DFT results

Q: What does r2SCAN+U give for the (3 0 1) surface of copper tungsten oxide (Cu₄WO₅) [I4̄, #82] (remark: may be polar)?
A: The γ_surf is 0.62 J/m2.

Q: What does DFT-r2SCAN give for Y2Os3Si [P63/mmc]?
A: The formation energy is -0.43 eV atom⁻¹.